r2SCAN+rVV10 gives the Pm-3m LaSn3(110)/P4mm BaTiO3(110) interface a closest atomic contact across the interface of 2.33 Å and an interfacial dipole of -0.322 eV.

r2SCAN+rVV10 gives the Im-3m Nb(100)/Pbcn BiVO4(010) interface a closest atomic contact across the interface of 2.04 Å and an interfacial dipole of -1.28 eV.

r2SCAN+rVV10 gives the P21/m MoTe2(001)/Cmc21 Si2N2O(110) interface a closest atomic contact across the interface of 2.80 Å and an interfacial dipole of -0.992 eV.

r2SCAN+rVV10 predicts that Pm-3m ScPt(110) on Pn-3m SiC2N4(110) has a closest atomic contact across the interface of 2.17 Å and an interfacial dipole of -0.814 eV.

r2SCAN+rVV10 predicts that the R-3 CaPdF6(01-12)/Cmc21 Si2N2O(100) interface has a closest atomic contact across the interface of 1.66 Å.

r2SCAN+rVV10 gives the Fm-3m Rh(110)/P-4m2 Ga2AsP(100) [zincblende (110)] interface a closest atomic contact across the interface of 2.30 Å and an interfacial dipole of -0.0692 eV.

r2SCAN+rVV10 gives the Pm-3m LaMg(100)/P4/nmm NdOCl(001) interface a closest atomic contact across the interface of 3.09 Å and an interfacial dipole of -0.639 eV.

r2SCAN+rVV10 gives the P63/mcm Zr5Ge3(10-10)/I-42d CaGeN2(001) interface a closest atomic contact across the interface of 2.02 Å and an interfacial dipole of 0.391 eV.

r2SCAN+rVV10 predicts that Fm-3m Cu(110) on R-3c IrF3(01-12), fit 3 has a closest atomic contact across the interface of 2.02 Å and an interfacial dipole of -2.90 eV.

r2SCAN+rVV10 gives Fm-3m Rh(111) on R-3 ZnPdF6(01-12) a closest atomic contact across the interface of 1.98 Å and an interfacial dipole of -2.43 eV.

r2SCAN+rVV10 gives the Im-3m W(111)/P-6m2 GaSe(0001) interface a closest atomic contact across the interface of 2.55 Å and an interfacial dipole of -0.322 eV.

r2SCAN+rVV10 gives the P63/mmc TaS2(0001)/Pnma SrCO3(100) interface a closest atomic contact across the interface of 2.84 Å and an interfacial dipole of 0.138 eV.

r2SCAN+rVV10 gives the Fm-3m TiN(100)/Pnma SrCaSi(100) interface a closest atomic contact across the interface of 2.61 Å and an interfacial dipole of 0.585 eV.

r2SCAN+rVV10 predicts that the Fm-3m BaO(100)/Fd-3m La2Sn2O7(100) interface has a closest atomic contact across the interface of 2.00 Å.

r2SCAN+rVV10 gives the Pm-3m RuAl(100)/C2/c ZnSiO3(010) interface a closest atomic contact across the interface of 2.00 Å and an interfacial dipole of -0.669 eV.

r2SCAN+rVV10 gives Pm-3m Sr3SnO(100) on Fm-3m CsF(100), fit 2 a closest atomic contact across the interface of 2.38 Å and an interfacial dipole of 2.12 eV.

r2SCAN+rVV10 predicts that the Fm-3m Al(110)/Pnma GeSe(100) interface, coincidence cell 2 has a closest atomic contact across the interface of 2.55 Å and an interfacial dipole of -0.377 eV.

r2SCAN+rVV10 gives the Pm-3m Ni3Ge(100)/Pm-3m SrTiO3(100) interface a closest atomic contact across the interface of 1.92 Å and an interfacial dipole of 0.900 eV.

r2SCAN+rVV10 predicts that the Pm-3m ZrIr3(110)/Pm-3m CsPbF3(110) interface has a closest atomic contact across the interface of 2.00 Å and an interfacial dipole of -0.246 eV.

r2SCAN+rVV10 gives Im-3m Nb(100) on Fm-3m CaSe(100) a closest atomic contact across the interface of 2.74 Å and an interfacial dipole of 1.18 eV.

r2SCAN+rVV10 gives the Pm-3m LaPd3(100)/P3121 Te(10-10) interface a closest atomic contact across the interface of 2.57 Å and an interfacial dipole of -1.61 eV.

r2SCAN+rVV10 gives P63/mmc Pt2B(0001) on Pn-3m Cu2O(111) a closest atomic contact across the interface of 2.05 Å and an interfacial dipole of 0.568 eV.

r2SCAN+rVV10 predicts that the Pbam Ti9Se2(010)/P2/c LuTaO4(11-1) interface has a closest atomic contact across the interface of 2.00 Å and an interfacial dipole of 0.181 eV.

r2SCAN+rVV10 gives the Im-3m Ta(110)/Pnma BaCu2Se2(100) interface a closest atomic contact across the interface of 2.53 Å and an interfacial dipole of 0.0963 eV.

r2SCAN+rVV10 gives the P63/mmc Be(0001)/P42/mnm SnO2(100) interface a closest atomic contact across the interface of 1.52 Å and an interfacial dipole of -0.435 eV.

r2SCAN+rVV10 predicts that the P63/mmc Co(0001)/P63/mmc MoTe2(0001) interface has a closest atomic contact across the interface of 2.51 Å and an interfacial dipole of 0.916 eV.

r2SCAN+rVV10 predicts that R-3c PrAlO3(01-12) on Cmcm Ta3N5(110) has a closest atomic contact across the interface of 1.95 Å.

r2SCAN+rVV10 predicts that the Fm-3m Ni(111)/F-43m GaN(111)A interface has a closest atomic contact across the interface of 1.75 Å and an interfacial dipole of -0.816 eV.

r2SCAN+rVV10 gives the P63/mmc AuSn(10-10)/I-42d ZnSnP2(101) interface a closest atomic contact across the interface of 2.52 Å and an interfacial dipole of -0.307 eV.

r2SCAN+rVV10 gives the Fm-3m Ag(110)/Pm-3m BaZrO3(100) interface, coincidence cell 2 a closest atomic contact across the interface of 2.37 Å and an interfacial dipole of 1.25 eV.

r2SCAN+rVV10 gives Pm-3m LuMg(110) on Ima2 Ca2Ga2O5(010) a closest atomic contact across the interface of 2.04 Å and an interfacial dipole of 0.351 eV.

r2SCAN+rVV10 gives the Pm-3m K3OI(100)/F-43m BP(100) interface a closest atomic contact across the interface of 1.54 Å and an interfacial dipole of -3.05 eV.